Within LAK on r2SCAN geometries, a Ga atom (bonded to 4 O; 3.93 Å from the defect) at interstitial H (charge +1; as a hydroxyl; nearest metals Zn at 2.4 Å, In at 2.5 Å, Zn at 2.8 Å, Zn at 2.9 Å and Ga at 3.2 Å) in low-density amorphous structure of InGaZnO4 at 4.75 grams per cubic centimetre (remark: such values missed their lab check; a learned potential made the glass; includes a lasting rearrangement of the glass) is found to have a C_Q(⁷¹Ga) of 17.1 MHz.
Within TASK, an O vacancy near the interface of Al2O3 on 4H-SiC(0001) (4.3 Å into the amorphous Al2O3 from interface 2, the C face, (000-1), of 4H-SiC against Al2O3, at a site bonded to 3 Al) (remark: one site in one model; not converged with the cell's size; a lower structure may be missing; the same calculation in HSE06 missed its lab check) is found to have a U_eff (q = +1) of 0.21 eV.
Zr on Si's site in β-Si3N4 in P63/m was studied in HSE06 hybrid DFT (remark: less sure for a partly filled d or f shell; the carriers may be the host's own; a charge may not be stable; the host's gap may be too narrow), where its (2-/4-) CTL above the VBM equals 5.43 eV and its (2-/4-) CTL below the CBM equals 0.33 eV.
Within DFT (PBEsol), Ir/graphene (single adatom) (before reaction with the surface) (remark: the same calculation in r2SCAN+rVV10 missed its lab check) is found to have an adatom binding energy E_b, free-atom reference (positive = bound) of 1.82 eV.
Within r2SCAN meta-GGA, an In atom (bonded to 5 O; 3.04 Å from the defect) at an O vacancy holding one H (charge +1; as H on metal; the missing O was bonded to 3 Ga; nearest metals Ga at 1.9 Å, Ga at 2.1 Å, Ga at 2.3 Å, In at 3.0 Å and Ga at 3.4 Å) in amorphous ternary oxide containing indium and gallium in a mole ratio of 1 to 5 (remark: not checked against measurements; a learned potential made the glass; without the cell's charged background, about 0.2 eV higher per unit of positive charge; with the core hole its sign may differ) is found to have an initial-state In 1s core-level shift (CLS) from the mean In binding energy in the defect-free film of 0.51 eV and an initial-state ΔBE(In 1s) vs. the same atom without the defect of 0.19 eV.
Within rev-vdW-DF2//r2SCAN+rVV10, bis(cyclopentadienyl)ruthenium adsorbed on amorphous HfO2 with 6.7 OH per nm² (1.19 nm² cell) (remark: not checked against measurements; one patch of a glass that a learned potential made) is found to have a molecular adsorption energy, E(surface + molecule) − E(surface) − E(molecule) of -0.88 eV.
molybdenum-doped monoclinic ZrO2, S.G. P21/c, cation-site fractions 6.25% Mo and 3.12% compensating vacancies (fully relaxed Zr29Mo2O64 supercell, one special quasi-random structure) was studied in r2SCAN+rVV10, where its Mo effective coordination number equals 4.9, its mean bond distance of Mo to its bonded neighbours equals 1.896 Å, its Zr effective coordination number equals 6.7, its mean bond distance of Zr to its bonded neighbours equals 2.139 Å, its O effective coordination number equals 3.3 and its mean bond distance of O to its bonded neighbours equals 2.118 Å.
N2H4 adsorbate on the clean (110) face of rutile-structured TiO2 (non-dissociative adsorption, θ = 0.87 nm⁻²) was studied in rev-vdW-DF2//r2SCAN+rVV10 (remark: depends on the slab's thickness), where its ΔE_ads (negative means binding) equals -1.79 eV.
Within HSE06+rVV10 on r2SCAN+rVV10 geometries, Rh adatom on a free-standing InSe monolayer containing a single top-layer Se vacancy (relaxed adsorption geometry, approach from above, periodic sheet of 63 atoms) is found to have an E_HOMO vs. vacuum level on the side with the atom of -6.23 eV and a lowest unoccupied level relative to vacuum on the atom side of -4.75 eV.
Within PBE0-D3(BJ)//ωB97X-D3(BJ), the reactant complex of the gas-phase protolysis MoO2Cl2 + (CH3)2NNH2 → MoO2(CH3N(CH3)NH)Cl + HCl (multiplicity = 1) (remark: not checked against measurements) is found to have an enthalpy minus the summed enthalpies of the isolated reactants, all at 298 K of -84.9 kJ mol⁻¹.
Se at the As position in zinc blende indium arsenide (charge +1, defect conc. 1E20 cm-3, w/o free-carrier scattering) was studied in PBEsol (partly with r2SCAN force constants) + T-matrix and Boltzmann transport (remark: the same calculation in r2SCAN missed its lab check on dopants that give free carriers; the host's gap nearly or wholly closes in this functional), where its lattice thermal conductivity at room temperature with defect scattering from the mass difference only equals 20.8 W/(m K).
Within ωB97X-D3(BJ), gaseous CoMe(CO)3⁺ (doublet, cation of: tricarbonyl(methyl)cobalt) is found to have a smallest cobalt–carbon internuclear separation (central atom to ligand) of 1.875 Å, a maximum centre-to-ligand Co–C distance of 1.995 Å, a C-Co-C bond angle (min.) of 83 degrees and a largest carbon–cobalt–carbon bond angle of 179 degrees.